Computed values

r2SCAN+rVV10 run on Sn3WS2Se6 (space group P3m1) finished: E_f = -0.4 eV per atom
MS0 run on SnOsTaLi (space group F-43m) finished: conduction-band effective mass = 0.40 m_0
optB88-vdW run on Fe3CoNi12 (space group P4/mmm) finished: electronic density of states near the Fermi level (within about 0.4 eV) = 1.074 states/eV per atom, spin polarization near E_F = -65.44 %, maximum local spin moment = 2.812 μ_B
PBEsol run on LaRbS2 (space group R-3m), fixed RbLaSe2 cell (remark: without LO-TO splitting) finished: ω_max(Γ) = 216 cm-1